HSE06 run on cubic yttrium sesquioxide (Ia-3, #206), O(i), charge -1, spin 1/2, about C1 symmetry, nucleus: Y with 6 O at 2.24 to 2.30 Å, 4.21 Å from the atom with the most spin (remark: this charge is never the stable one; the isotropic part lacks core polarization) finished: A_iso(⁸⁹Y) = -3.33 MHz, axial component b of the ⁸⁹Y hyperfine tensor (where A∥ = a + 2b) = -1.34 MHz